DFT results

Compound; Symmetry; Theory; Unscreened Drude plasma energy [eV]; Lowest unscreened intraband plasma energy over electric-field directions [eV]; Lowest-energy plasmon [eV]; Localized surface plasmon resonance quality factor −ε1/ε2 at 633 nm; Total solar absorptance of an opaque surface [%]; Visible light transmittance of a 10 nm film [%]
LaSn; Cmmm; r2SCAN meta-GGA; 3.40; 3.11; 12.57; 0.05; 43; 23